Calculated properties

Within r2SCAN, a neutral O vacancy in pyrochlore La2Ti2O7 in Fd-3m (O-rich) is found to have a formation energy E_f of 6.04 eV. Within r2SCAN, TaSn2 in Fddd is found to have a shear modulus of 53 GPa and a Young's modulus (Y) of 137 GPa.